Calculated properties

In-Ga-O in the amorphous phase (In:Ga at. ratio 3:1), hydroxyl's O at interstitial H (charge -1; with two electrons trapped on metals); HSE06 ΔSCF on r²SCAN geometries (remark: a learned potential made the glass; without the cell's charged background, about 0.2 eV higher per unit of positive charge; most sites may ionize in a larger cell; some sites aren't minima in HSE06; some sites include a lasting rearrangement of the glass; most sites are probably less stable than at charge +1); O 1s core-level shift (CLS) averaged over 15 sites and referenced to the mean O binding energy in the defect-free film: 1.02 eV; lowest O 1s core-level shift among 15 sites, relative to the mean O 1s binding energy of the defect-free film: 0.35 eV; maximum ΔEB(O 1s) over 15 sites, referenced to the mean for O in the defect-free film: 1.98 eV; O 1s ⟨ΔEb⟩ over the 6 sites with bonds to 2 In (zero at the mean O binding energy of the film without defects): 0.76 eV; O 1s ⟨ΔEb⟩ over the 5 sites with bonds to 3 In (zero at the mean O binding energy of the film without defects): 1.05 eV
(2×2)-O/Ru(0001) (0.25 ML, hcp hollow), I atom (bonded to 3 Ru of the surface; one of 3 alike) of reacted SiI4 (split into ISi (on O and Ru) and 3 × I (on Ru)), at a coverage of 0.99/nm²; r²SCAN+rVV10 (remark: other products may be lower); shortest adsorbate–surface I–Ru distance: 2.70 angstrom; maximum I–Ru bond distance to the substrate: 2.84 angstrom; z coordinate relative to the highest non-hydrogen atom of the slab without adsorbate: 1.1 angstrom
NiAs-type SnIr; r²SCAN + SOC (remark: not checked against measurements); ρ₀λ product along a (constant mean free path approximation): 10.1 ×10⁻¹⁶ Ω m²; resistivity–mean free path product for transport along c, constant-λ approximation: 15.6 ×10⁻¹⁶ Ω m²; direction-averaged ρ₀λ product (constant mean free path approximation): 11.4 ×10⁻¹⁶ Ω m²
MoFCl⁺ formation from gas-phase MoF2Cl (e⁻ + MoF2Cl → MoFCl⁺ + F + 2e⁻); CCSD(T)//ωB97X-D3(BJ) (remark: not checked against measurements); reaction threshold energy from thermochemistry at 0 K: 14.03 eV
near-interface regular oxygen atom, a-HfO2 on a-InGa3Zn2O8, 6.3 Å into the amorphous InGa3Zn2O8 from interface 2, total charge +1, reaction: O-H → H on another O, sought towards the channel's middle; HSE06 (remark: one path at one site in one model; the start is hardly a minimum; the reactants have a lower arrangement; not checked against measurements); forward activation energy: 0.01 eV
the aqueous oxidation of the Si-H bond of Si(SiH3)(OH)2-H (a cluster model of silicon) by H2O2, 3 further explicit waters, etchant at 1 mol/L, multistep oxidation; r²SCAN-D4/SMD//B3LYP-D4 (remark: this method missed its lab check); Gibbs free energy of the reactant complex relative to the separated reactants at 25 °C: 12.0 kJ/mol; G(adduct intermediate) − G(separated reactants) at 25 °C: 57.7 kJ/mol; Gibbs free energy change from the separate reactants to transition state 2 (O–H bond formation, Si–H and O–O bond rupture, H transfer) at 25 °C: 61.2 kJ/mol; Gibbs free energy change from the separated reactants to the product complex at 25 °C: -440.0 kJ/mol
non-crystalline Al2SiO5, reaction Si-O + NH3 → Si-NH2 + H-O of one molecule with one Si-O bond, at one 1.57 Å bond of the attacked SiO4 unit, selected for low transition-state energy, the leaving O bridging 1 Si and 1 Al at an angle of 147°; PBE0-D3(BJ) on r²SCAN+rVV10 geometries (remark: the same calculation in r2SCAN+rVV10 missed its lab check on reaction energies; a learned potential made the glass; other bonds change too; the search is unsure in glasses with a metal; the attacked bond doesn't fully break); energy change on reaction, starting from the free gas and the gas-free glass (negative when favoured): 0.10 eV
gas-phase ion-pair dissociation e⁻ + SiH3Br → SiH3⁺ + Br⁻ + e⁻; CCSD(T)//ωB97X-D3(BJ) (remark: not checked against measurements); reaction threshold energy from thermochemistry at 0 K: 8.71 eV
α-cristobalite SiO2(101) with 4.9 single silanols per nm², reaction O-H* + Mo(NtBu)2(NMe2)2 → O-Mo(NtBu)2(NMe2)* + HNMe2 (first ligand exchange), 1.63 nm² cell; r²SCAN+rVV10; zero-point vibrational energy (ZPVE) correction to the adsorption energy of the reactant before it reacts: 0.02 eV; zero-point vibrational energy (ZPVE) correction to the reaction energy between separated reactants and separated products: 0.00 eV
bare W(110), C atom (bonded to 2 C and N, and to W of the surface) of intact adsorbed aniline, coverage 0.88 per nm²; RPBE ΔSCF on r²SCAN+rVV10 geometries (remark: not checked against measurements); core-level C 1s binding-energy shift (relative to C bonded to N and 2 C in gaseous aniline, after adding the adsorbate-free surface's work function): -0.73 eV
polar o-phase (Pca21) ZrO2 (011) film with 8 layers of metal ions and vacuum on both sides, c is the polar axis, positive surface N-doped and negative surface F-doped, each on 1 of its O sites per 38 Å² cell; LDA on r²SCAN+rVV10 geometries (remark: not checked against measurements); specific surface energy (mean of both faces, relative to the crystal and free HF and NH3 and H2O at 0 K): 1.84 J m-2; energy relative to the bulk monoclinic (P21/c) phase and free HF and NH3 and H2O at 0 K: 582.4 meV per cation; E(parent bulk) − E(monoclinic P21/c bulk): 40.1 meV per cation; E_vac(P+ face) − E_vac(P− face): -0.05 eV
zinc-blende SiGe, vacancy on the Si sublattice, an ordered alloy, charge -2, spin 1, about C3v symmetry, nucleus: Si with 4 Ge at 2.40 to 2.44 Å, 4.45 Å from the atom with the most spin, mean of 3 alike; r²SCAN on HSE06 geometries (remark: the ground state is unsure; rough, as it's sensitive to the k-mesh; the isotropic part lacks core polarization); isotropic hyperfine interaction with the ²⁹Si nucleus: -6.80 MHz; axial component b of the ²⁹Si hyperfine tensor (A∥ = a + 2b): -1.11 MHz
gas-phase reaction MnI → Mn + I; a collision-limit estimate on r²SCAN-D4//PBE0-D3(BJ) (remark: not checked against measurements); common logarithm of an upper bound on the high-pressure-limit rate constant in s⁻¹ at 200 °C: -15.7; common logarithm of an upper bound on the high-pressure-limit rate constant in s⁻¹ at 300 °C: -10.5; common logarithm of an upper bound on the high-pressure-limit rate constant in s⁻¹ at 400 °C: -6.9
MoO2Br2···C6H5OH reactant complex on the gas-phase reaction path to MoO(OC6H5)(OH)Br2, singlet; second reactant: a molecular model of a phenolic hydroxyl; surface modeled: an oxidised carbon mask, or a resist; r²SCAN-D4//ωB97X-D3(BJ) (remark: not checked against measurements); H − H(separated reactants) at 298 K: -26.1 kJ/mol
reaction ReOCl2⁺(g) → ReCl2⁺(g) + O(g); ωB97M-V//ωB97X-D3(BJ) (remark: not checked against measurements; a ground state's spin is unsure); ΔE_diss(0 K): 6.14 eV
a-In–Ga–Zn–O with cation ratio In:Ga:Zn = 3:2:1, Ga atom (bonded to 4 O at 1.80 to 1.91 Å), melt-quench model no. 2, without defects; r2SCAN (remark: such values missed their lab check; a learned potential made the glass); ⁷¹Ga quadrupole coupling C_Q (eQV_zz/h): -20.9 MHz; EFG asymmetry parameter η: 0.35
clean RuAl(110), surface Ru atom (bonded to 6 Al and 4 Ru, and to C of the adsorbate; 0.1 Å above the adsorbate-free surface's top heavy atom; one of 2 alike) beside intact adsorbed CH3, at a coverage of 1.00/nm²; r²SCAN+rVV10; smallest bond length d(Ru–Al): 2.57 angstrom; longest Ru–Al bond: 2.64 angstrom; minimum bond distance r_min(Ru–Ru): 2.95 angstrom; longest Ru–Ru bond length: 3.03 angstrom; substrate–adsorbate bond distance d(Ru–C): 2.28 angstrom
amorphous In2O3, O atom (bonded to 4 In; 2.68 Å from the defect) at an O vacancy holding two H (charge 0; as two H on metals; the missing O was bonded to 4 In; nearest metals In at 2.0 Å, In at 2.1 Å, In at 2.9 Å, In at 3.2 Å and In at 3.6 Å); r2SCAN (remark: such values missed their lab check; a learned potential made the glass; the structure isn't a minimum in HSE06); ¹⁷O NMR quadrupolar coupling parameter C_Q: -2.17 MHz; EFG asymmetry parameter η: 0.87
gas-phase dissociation AlMe2Ph → AlMePh + CH3; r²SCAN-D4//ωB97X-D3(BJ) (remark: not checked against measurements); bond dissociation energy at 0 K: 3.30 eV
gaseous NC4H8, name: the neutral radical of the pyrrolidino ligand; ωB97M-V//ωB97X-D3(BJ); contribution of nitrogen 2p atomic orbitals to the molecular orbital holding the excess electron in the relaxed anion: 74 %; contribution of hydrogen 1s atomic orbitals to the molecular orbital holding the excess electron in the relaxed anion: 15 %; contribution of carbon 2p atomic orbitals to the molecular orbital holding the excess electron in the relaxed anion: 4 %; RMS radius of the excess-electron orbital in the relaxed anion: 1.7 angstrom
HF-assisted Si(NHSiH3)3-NH2 + H2O reaction (aqueous Si–N cleavage, silicon nitride cluster model), explicit solvation by 3 further H2O, 1 mol dm⁻³ etchant, by an associative mechanism; LC-ωPBE-D3(BJ)/SMD//B3LYP-D4 (remark: this method missed its lab check; ωB97M-V's Si-N barriers are far below those from measured etch rates); ΔG‡ at 25 °C (maximum rise in G from the reactants or any prior on- or off-path minimum): 77.2 kJ/mol; per-bond log10 TST rate (rate in s⁻¹) for 1 M etchant at T = 25 °C: -0.7
oxidation of the Si–Ge bond in the SiGe cluster model SiH(SiH3)2-GeH3 by H2O2 in aqueous solution, stepwise oxidation mechanism, 3 additional explicit waters, etchant concentration 1 mol/L; r²SCAN-D4/SMD//B3LYP-D4 (remark: this method missed its lab check; in ωB97M-V/SMD it lies below a neighboring minimum, so is no barrier from that side); Gibbs free energy of the first transition state (Si-O bond formation and 2 H transfers) relative to the separated reactants at 25 °C: 84.0 kJ/mol
CCCHCC* fragmentation step giving CHCC* + C2* on a RhAl(110) slab with an Al/Rh mixed termination; harmonic transition-state theory on rev-vdW-DF2 (remark: this method missed its lab check on barriers); log10 of the rate constant of the forward reaction in s⁻¹ at 200 °C: -6.6; log10 of the rate constant of the forward reaction in s⁻¹ at 300 °C: -3.3; log10 of the rate constant of the forward reaction in s⁻¹ at 400 °C: -0.9; log10 of the reverse reaction rate per site in s⁻¹ at unit coverages and 300 °C: 3.4
amorphous Si3N4 film surface with NH2 and NH site densities of 4.3 and 4.3 nm⁻², respectively, reaction N-H* + MoCl5 → N-MoCl4* + HCl at a full inhibitor layer of acetic acid (bound by AcOH + NH2* → C2H3O2* + NH3; 4.3 per nm²), in-plane cell area 1.16 nm²; HSE06-D3(BJ)//r²SCAN+rVV10 (remark: not checked against measurements; a higher saddle may lie on the way; from a constrained structure, not a true saddle; its edge-sharing tetrahedra may be unusually reactive; one patch of a glass that a learned potential made; the slab has a lower form); transition-state level, with the zero of energy at the separated reactants: -0.66 eV; activation barrier from the adsorbed state: 0.22 eV; ETS(inhibited) − ETS(uninhibited), each at its best site: 0.61 eV